Calculated properties

Formula  System  Functional  Remark  ⁷¹Ga quadrupole coupling constant (C_Q) [MHz]  Quadrupolar asymmetry parameter ηQ
a-In–Ga–Zn–O with cation ratio In:Ga:Zn = 1:4:1  Ga atom (neighbours O at 1.82, 1.82, 1.89 and 1.93 Å; nearest metal Ga at 2.99 Å; 2.37 Å from the defect) at interstitial H (charge +1; as a hydroxyl; nearest metals Ga at 2.3 Å, Ga at 2.4 Å, Ga at 2.7 Å, Ga at 3.0 Å and Ga at 3.0 Å)  HSE06 on r2SCAN geometries  such values missed their lab check; a learned potential made the glass  -20.0  0.52